{"compound": "InGaZnO4 (indium gallium zinc oxide)", "system": "O knock-on, layered, Ga/Zn-ordered structure, axes b < a < c, bonded to 3 In and 1 Zn, 182-atom cell at 0 K, kicked about 3° off [001], 60° from pointing at a bonded neighbour, on a line that passes 1.7 Å from the Zn atom 4.1 Å ahead, one trajectory after a recoil of 14.3 eV", "method": "r2SCAN molecular dynamics", "remark": "may be off, as a trajectory didn't conserve energy well", "recoil atom displacement after 27.4 fs [angstrom]": 2.52, "recoil atom displacement after 42.39 fs [angstrom]": 3.07, "recoil atom displacement after 63.83 fs [angstrom]": 3.23, "recoil atom displacement after 92.93 fs [angstrom]": 3.42, "recoil atom displacement after 141.68 fs [angstrom]": 3.28, "recoil atom displacement after 209.18 fs [angstrom]": 3.91}
{"compound": "Sb2Te3", "system": "Te knock-on, tetradymite structure, PKA bonded to 6 Sb, 140-atom supercell at 0 K, r2SCAN+rVV10 lattice constants, recoil direction [0.09 0.91 -1 -0.23], 41° off the nearest bond direction, impact parameter 0.9 Å to the Te atom 4.3 Å ahead, single trajectory at a PKA energy of 17.2 eV", "method": "r2SCAN molecular dynamics", "recoil atom displacement after 7.4 fs [angstrom]": 0.38, "recoil atom displacement after 11.87 fs [angstrom]": 0.60, "recoil atom displacement after 16.41 fs [angstrom]": 0.82, "recoil atom displacement after 23.5 fs [angstrom]": 1.16, "recoil atom displacement after 36.8 fs [angstrom]": 1.71, "recoil atom displacement after 53.2 fs [angstrom]": 2.25}
{"compound": "GaP (gallium phosphide)", "space_group": "F-43m", "system": "Ga knock-on, primary knock-on atom with 4 bonds to P, given 27.1 eV of kinetic energy along [-1 0.15 0.55], 46° from head-on with a bonded neighbor, aimed 1.1 Å wide of the P atom 4.4 Å ahead, one 144-atom simulation at 0 K", "method": "r2SCAN molecular dynamics", "recoil atom displacement after 58.31 fs [angstrom]": 3.43, "recoil atom displacement after 85.65 fs [angstrom]": 3.99, "recoil atom displacement after 130.96 fs [angstrom]": 4.89, "recoil atom displacement after 196.35 fs [angstrom]": 5.95, "recoil atom displacement after 293.5 fs [angstrom]": 6.14, "recoil atom displacement after 436.8 fs [angstrom]": 6.57}